DFT results

Calculations on HoIr in Pm-3m with revPBE (remark: 4f moments left out) yield a spin moment of Ir of 0.00 μB. Calculations on rutile IrO2 with r2SCAN+D4 yield a spin moment of Ir of 0.00 μB. With DFT (PBEsol), we obtain for CaIrO3 in Cmcm a spin moment of Ir of 0.23 μB. With rev-vdW-DF2, we obtain for CsCl-type IrZr a spin moment of Ir of 0.00 μB.